3C-SiC, Mn_Si, 3C polytype, charge -2, spin 5/2, about Td symmetry, nucleus: Mn with 4 C at 2.06 Å, part of the defect and with the most spin / PBEsol on HSE06 geometries / spin-up minus spin-down electron count in the atom's Voronoi cell 3.450 electrons
monoclinic HfO2 (P21/c, monoclinic), W_Hf–S_O complex, charge +1, spin 1/2, on the O site with 4 Hf at a mean 2.20 Å, about C1 symmetry, nucleus: W with 6 O at 1.86 to 2.37 Å and 1 S at 2.27 Å, part of the defect and with the most spin / HSE06 hybrid DFT / spin-up minus spin-down electron count in the atom's Voronoi cell 0.742 electrons / s contribution to the site's PAW-sphere spin magnetisation 0.043 electrons / N_p↑ − N_p↓ in the atom's PAW sphere 0.003 electrons / d-projected spin magnetization within the atom's PAW sphere 0.714 electrons